trigonal HfZrSnTe₆ in P3m1
functional: PBE
electronic DOS in a window of about ±0.2 eV centered on the Fermi energy: 0.334 states/eV per atom

cubic potassium hexachloromolybdate(IV) in Fm$\bar{3}$m
functional: PBE
electronic DOS in a window of about ±0.2 eV centered on the Fermi energy: 0.564 states/eV per atom
spin polarisation in the vicinity of the Fermi level: 100 %
largest local magnetic moment (spin contribution): 1.587 μ_B

cubic MnZn$_{3}$ in Pm$\bar{3}$m
functional: PBE
remark: not the ground state
electronic DOS in a window of about ±0.2 eV centered on the Fermi energy: 0.546 states/eV per atom
average v$_{F}$: 4.840 10⁵ m/s
spin polarisation in the vicinity of the Fermi level: -16.18 %
largest local magnetic moment (spin contribution): 2.659 μ_B
isotropic shear modulus μ (Hill approximation): 48.79 GPa
Young's modulus (Voigt–Reuss–Hill average): 123.8 GPa
lab value: MnZn3 (α): ordered moment 2.5 μB (for Mn, neutron diffraction)

tetragonal Cu$_{2}$Mn$_{2}$AsSb in P4mm, ε_[001] = -1.2%, uniaxial
functional: PBEsol
remark: not the ground state
electronic DOS in a window of about ±0.2 eV centered on the Fermi energy: 0.616 states/eV per atom
spin polarisation in the vicinity of the Fermi level: -39.82 %
largest local magnetic moment (spin contribution): 3.543 μ_B
energy relative to the unstrained structure: 0.562 meV per atom
uniaxial stress (tension positive): -1.031 GPa